First-principles data

Compound & Case & Functional & Remark & Result \\
\hline
clean (110) surface of NiAl & F atom (bonded to W; F-W 1.85 Å) of intact adsorbed WF6, coverage 1.08 per nm² & RPBE ΔSCF on r²SCAN+rVV10 geometries & its lab check passed, but had no case like this; partly dissociated, with a bond stretched by over 18%; may be in another magnetic state; at best metastable, as a reacted form is lower & binding energy E$_b$ of the fluorine 1s level with respect to the Fermi energy after calibration to one experimental line 684.45 eV \\
O(2×1)/Mo(110) with threefold-hollow adsorption at θ_O = 0.5 & F atom (bonded to 3 Mo of the surface; one of 2 alike) of reacted F2 (split into 2 × F (on Mo)), coverage 0.89 per nm² & RPBE ΔSCF on r²SCAN+rVV10 geometries & its lab check passed, but had no case like this; other products may be lower & binding energy E$_b$ of the fluorine 1s level with respect to the Fermi energy after calibration to one experimental line 684.34 eV \\
clean (110) surface of RuAl & F atom (in F3Si; bonded to Si, and to Ru of the surface) of reacted SiF4 (split into F3Si (on Ru) and F (on Al and Ru)), coverage 1.00 per nm² & r²SCAN ΔSCF on r²SCAN+rVV10 geometries & its lab check passed, but had no case like this; other products may be lower & binding energy E$_b$ of the fluorine 1s level with respect to the Fermi energy after calibration to one experimental line 685.23 eV \\
hydroxylated α-cristobalite SiO$_2$(101) (single silanols, 4.9 OH/nm²) & F atom (in F2Si; bonded to Si; one of 2 alike) of reacted SiF2 (turned into F2HOSi (with OH from the slab, on Si)), coverage 0.61 per nm² & HSE06 ΔSCF on r²SCAN+rVV10 geometries & its lab check passed, but had no case like this; other products may be lower & F 1s XPS binding energy referred to the vacuum level of the surface before adsorption and calibrated to a single measured peak 692.38 eV \\